First-principles data

We ran r²SCAN on a neutral vacancy on the Si sublattice (V_Si) in cubic Bi4Si3O12 (bismuth orthosilicate) (I-43d) and found that its change of the net moment by a vacancy is 0.00 μB.